Calculated properties

| compound | symmetry | theory | magnetization M [μB/atom] |
|---|---|---|---|
| monoclinic CaAg4W3O12 | P2/c, No. 13 | r2SCAN | 0.00 |
| cubic Sr4La3Pd17 | P-43m, No. 215 | r2SCAN | 0.00 |
| hexagonal TaNiAs2 | P63/mmc, No. 194 | r2SCAN | 0.00 |
| orthorhombic lithium zirconium oxide | Cmcm, No. 63 | r2SCAN | 0.00 |
| trigonal Sc2RhTe6 | P-31m, No. 162 | rev-vdW-DF2 | 0.00 |
| Ac8Mg7Ir4 | P-3 | r2SCAN+rVV10 | 0.00 |
| Ti4MoN5 | I4/m | r2SCAN | 0.00 |
| cubic ScTaC | F-43m, No. 216 | r2SCAN | 0.00 |